Computed values

r2SCAN+rVV10 run on tetragonal Ba₃SiO₅(110)/columbite-type CaNb₂O₆(100) stack finished: interface dipole (ID) = 0.25 eV
r2SCAN+rVV10 run on C2/m Ni3Sn4(100) on P21 AsS2(100) finished: interface dipole (ID) = -0.33 eV
r2SCAN+rVV10 run on orthorhombic Pd₃S(001)/orthorhombic Ag₂BaSnS₄(100) stack finished: interface dipole (ID) = 0.05 eV
r2SCAN+rVV10 run on P63mc InN(0001)A on I4/mcm TlInTe2(110) finished: interface dipole (ID) = 0.51 eV
r2SCAN+rVV10 run on cubic BaZrO₃(110)/monoclinic BiScO₃(010) stack finished: interface dipole (ID) = 0.41 eV
r2SCAN+rVV10 run on WSeTe/MgAl₂Se₄ vdW heterojunction finished: interfacial dipole shift = 0.035 eV
r2SCAN+rVV10 run on tetragonal NbAs(001)/cubic PtP₂(100) stack finished: interface dipole (ID) = -0.85 eV
r2SCAN+rVV10 run on tetragonal Si₃Ge(112) [diamond structure (110)]/tetragonal CuAlS₂(110) stack finished: interfacial dipole step Δ_dip = 0.20 eV
r2SCAN+rVV10 run on B2 TbZn(110)/monoclinic La₂SiO₅(100) stack finished: interface dipole (ID) = 2.47 eV
r2SCAN+rVV10 run on Fd-3m TiW(100) [bcc (100)] on Pnma Sr3GeO(010) finished: interface dipole (ID) = 1.89 eV
r2SCAN+rVV10 run on tetragonal BaTiO₃(110)/cubic CdTe(110) stack finished: interface dipole (ID) = -0.57 eV
r2SCAN+rVV10 run on cubic YIr₂(111)/orthorhombic SiS₂(100) stack finished: interface dipole (ID) = -0.81 eV
r2SCAN+rVV10 run on I41md NbAs(001) on P-3m1 CaZn2As2(0001) finished: interface dipole (ID) = 0.50 eV
r2SCAN+rVV10 run on trigonal CaCd₂As₂(0001)/orthorhombic MgB₄(100) stack finished: interface dipole (ID) = 0.26 eV
r2SCAN+rVV10 run on monoclinic B₄C(010)/chalcopyrite-type CuPN₂(101) stack finished: interface dipole (ID) = 0.23 eV
r2SCAN+rVV10 run on cubic TbHg(100)/cubic MgAl₂O₄(100) stack finished: interface dipole (ID) = -0.32 eV
r2SCAN+rVV10 run on Bi2Se3 on In2Se3-oct finished: interfacial dipole shift = -0.103 eV
r2SCAN+rVV10 run on orthorhombic HfSi₂(010)/trigonal GeO₂(101̄1) stack finished: interface dipole (ID) = -0.04 eV
r2SCAN+rVV10 run on R-3m B(10-11) on Cmc21 Si2N2O(010) finished: interface dipole (ID) = 1.34 eV
r2SCAN+rVV10 run on tetragonal NbAs(001)/rhombohedral B(011̄2) stack finished: interface dipole (ID) = -0.03 eV
r2SCAN+rVV10 run on tetragonal Pt₂Si(100)/monoclinic BiScO₃(010) stack finished: interface dipole (ID) = 1.21 eV
r2SCAN+rVV10 run on Pm-3m HoRh(110) on Ia-3d Y3Al5O12(110) finished: interface dipole (ID) = 0.76 eV
r2SCAN+rVV10 run on cubic TiW(111) [bcc (111)]/high-temperature hexagonal BaAl₂O₄(0001) stack finished: interface dipole (ID) = 1.14 eV
r2SCAN+rVV10 run on Fm-3m Ni(110) on I-43d Sc4C3(110) finished: interface dipole (ID) = 1.37 eV
r2SCAN+rVV10 run on tetragonal TeO₂(110)/cubic ZnS(111)A stack finished: interface dipole (ID) = -0.93 eV
r2SCAN+rVV10 run on rhombohedral Ti₂O₃(0001)/trigonal SnSe₂(0001) stack finished: interface dipole (ID) = -1.44 eV
r2SCAN+rVV10 run on B2 TmTl(100)/cubic MgAl₂O₄(100) stack finished: interface dipole (ID) = -0.63 eV
r2SCAN+rVV10 run on tetragonal TaP(001)/orthorhombic GeSe(100) stack finished: interface dipole (ID) = 0.71 eV
r2SCAN+rVV10 run on tetragonal Pd₄Se(001)/cubic Sc₄C₃(100) stack finished: interface dipole (ID) = 1.63 eV
r2SCAN+rVV10 run on tetragonal TaO₂(110)/orthorhombic inverse perovskite Sr₃SiO(010) stack finished: interface dipole (ID) = 1.40 eV
r2SCAN+rVV10 run on HgI₂/Sb₂Te₂Se vdW heterojunction finished: interfacial dipole shift = 0.064 eV
r2SCAN+rVV10 run on P-62m TaN(11-20) on Amm2 BaTiO3(100) finished: interface dipole (ID) = 0.51 eV